CH3OH* on Mo(111) by RPBE//rev-vdW-DF2 (remark: the same calculation in rev-vdW-DF2 missed its lab check on binding energies) → harmonic Gibbs free energy of adsorption at 10 Pa and 200 °C 0.77 eV, harmonic Gibbs free energy of adsorption at 10 Pa and 300 °C 1.00 eV, harmonic Gibbs free energy of adsorption at 10 Pa and 400 °C 1.23 eV
CH3CH2CH2CH3 adsorbed on the Si-terminated (10-11) surface of hexagonal MoSi2 by r2SCAN+rVV10//rev-vdW-DF2 (remark: the same calculation in rev-vdW-DF2 missed its lab check on binding energies) → harmonic Gibbs free energy of adsorption at 10 Pa and 200 °C 0.70 eV, harmonic Gibbs free energy of adsorption at 10 Pa and 300 °C 0.92 eV, harmonic Gibbs free energy of adsorption at 10 Pa and 400 °C 1.13 eV